Calculations on a shorted capacitor of wurtzite Al0.67Sc0.33N (0001) between Mo(110) electrodes (8 cation planes thick, ordered alloy with zigzag chains of the rarer cation, bcc Mo strained to fit the film, abrupt single-domain model, with 1/3 N removed for each outermost cation at its top interface, polarized toward the top interface, at the interface that the polarization points away from) with r²SCAN+rVV10 (remark: not checked against measurements) yield an areal number density of film Sc to electrode Mo contacts of 15.7 per nm², a smallest interatomic separation between film-side Sc and electrode-side Mo of 2.74 angstrom and an avg. contact length, film Sc to electrode Mo of 3.28 angstrom.